- dangling bond of Ge3≡Ge• type near the Ge(001)/SiO2 interface, 1.1 Å into the Ge from interface 2, total charge +1, reaction: Ge-H + H on an anion → bare Ge + H2: DFT (r2SCAN) (remark: one path at one site in one model; the reactants have a lower arrangement; not checked against measurements) IS energy vs. isolated DB⁰ + H2(g) + h⁺ at the Ge VBM 0.13 eV